DFT results

compound; symmetry; theory; remark; result; observed
Mn2FeSbO6; Pc; DFT-r2SCAN; -; formation energy -1.74 eV/atom; -
orthorhombic Sc-In compound Sc3In5; No. 65; DFT-r2SCAN; -; "density 6.54 g/cm³; energy above competing phases 22 meV/atom; cohesive energy 3.48 eV/atom; states at Fermi level 0.45 per eV per atom"; -
Gd3InO6; Ia-3; DFT-r2SCAN; -; formation energy -3.21 eV/atom; -
δ-TaN; Fm-3m; DFT-r2SCAN; -; "density 15.24 g/cm³; energy above competing phases 397 meV/atom; cohesive energy 7.33 eV/atom; states at Fermi level 0.37 per eV per atom"; "density 15.6 g/cm³ (δ, fcc); TaN (hexagonal, P-62m): cohesive energy 7.8 eV per atom (atomization enthalpy at 298 K, thermochemical cycle)"
A15 Mo3Ge(110); -; DFT-r2SCAN; -; work function 4.56 eV; -
monoclinic thallium promethium sulfide Tl3PmS3; No. 11; DFT-HSE06; 4f levels left out; "calculated least direct gap 2.16 eV; calculated band gap with spin-orbit coupling 1.58 eV"; -
orthorhombic lanthanum iron oxide La3FeO6; No. 36; DFT-HSE06; -; volume 15.8 Å³/atom; -
tetragonal Tb-Fe-Al compound TbFe4Al8(211); No. 139; DFT-r2SCAN; -; surface energy 1.89 J/m2; -